- Cl-covered Si(001)-2×1, neutral C atom on Si's site, 2.36 nm² supercell: r2SCAN+rVV10 mean length of the C atom's bonds to the host (in the sixth atomic layer) 2.01 Å, mean length of the C atom's bonds to the host (in the ninth atomic layer) 2.01 Å
- Cl-covered Ge(001)-2×1, neutral C atom on Ge's site, 1.28 nm² supercell: r2SCAN+rVV10 mean length of the C atom's bonds to the host (in the top atomic layer) 2.07 Å, mean length of the C atom's bonds to the host (in the second atomic layer) 2.07 Å, mean length of the C atom's bonds to the host (in the third atomic layer (between the dimer rows)) 2.11 Å, mean length of the C atom's bonds to the host (in the third atomic layer (under a dimer row)) 2.07 Å, mean length of the C atom's bonds to the host (in the fourth atomic layer (between the dimer rows)) 2.12 Å, mean length of the C atom's bonds to the host (in the fourth atomic layer (under a dimer row)) 2.08 Å
- clean Si(001)-2×1, with its top layer of P, neutral C atom on Si's site, 2.36 nm² cell: r2SCAN+rVV10 mean length of the C atom's bonds to the host (in the second atomic layer) 2.00 Å, mean length of the C atom's bonds to the host (in the third atomic layer (between the dimer rows)) 2.05 Å, mean length of the C atom's bonds to the host (in the third atomic layer (under a dimer row)) 1.96 Å, mean length of the C atom's bonds to the host (in the fourth atomic layer (between the dimer rows)) 2.04 Å, mean length of the C atom's bonds to the host (in the fourth atomic layer (under a dimer row)) 1.98 Å, mean length of the C atom's bonds to the host (in the sixth atomic layer) 2.01 Å
- clean AlN(10-10), neutral C atom on N's site, 1.23 nm² cell: r2SCAN+rVV10 mean length of the C atom's bonds to the host (in the top atomic layer) 1.91 Å, mean length of the C atom's bonds to the host (in the second atomic layer) 1.94 Å, mean length of the C atom's bonds to the host (in the third atomic layer) 1.97 Å, mean length of the C atom's bonds to the host (in the fourth atomic layer) 1.96 Å, mean length of the C atom's bonds to the host (in the sixth atomic layer) 1.96 Å